ScIn2Al (space group P4/mmm), on the lattice of YIn2Al; DFT-r2SCAN; lowest optical phonon at the zone centre (negative if imaginary) 75.37 cm⁻¹; resistivity from phonons at 300 K (in the basal plane) 17.84 μΩ cm; resistivity from phonons at 300 K (along c) 20.62 μΩ cm; electron-phonon coupling constant λ 0.592; electrons' mean free path at 300 K 7.150 nm
BeCd<sub>3</sub>Te<sub>4</sub> (space group P-43m); BEEF-vdW; formation energy -0.38 eV per atom
ordered Zn<sub>0.5</sub>Cd<sub>0.5</sub>HOCl (space group P3m1); DFT-r2SCAN; static dielectric constant 9.8
Hf<sub>2</sub>Mo<sub>3</sub>VC<sub>6</sub> (space group P3m1); BLYP; density of states within about 0.4 eV of the Fermi level 0.462 states/eV per atom